Simulation summary

With PBEsol+SOC, we obtain for the copper aluminum bismuth oxide Cu2AlBiO6 (#146) a density of states within about 0.2 eV of the Fermi level of 0.538 states/eV per atom, a largest spin moment on one atom of 0.610 μB and a largest orbital moment on one atom, in size of 0.077 μB.